Formula & Space group & Case & Method & Result \\
\hline
Ta4Co7Cu & C2/m & under biaxial strain of +1% in the (100) plane & AM05 & density of states within about 0.4 eV of the Fermi level 1.341 states/eV per atom; energy relative to the unstrained cell 4.051 meV/atom; mean in-plane stress, positive in tension 5.054 GPa \\
NbW3Se8 & P-6m2 & under biaxial strain of +1% in the (0001) plane & r2SCAN+rVV10 & density of states within about 0.4 eV of the Fermi level 0.218 states/eV per atom; energy relative to the unstrained cell 3.010 meV/atom; mean in-plane stress, positive in tension 2.220 GPa \\
ordered Hf0.25Ti1.75N & Imm2 & shear strain of +2.25% between the [010] and [001] directions & PBEsol & density of states within about 0.4 eV of the Fermi level 0.501 states/eV per atom; energy relative to the unstrained cell 0.913 meV/atom; shear stress 1.110 GPa \\
PtCo4Al7 & Pmmm & - & r2SCAN & density of states within about 0.4 eV of the Fermi level 0.483 states/eV per atom \\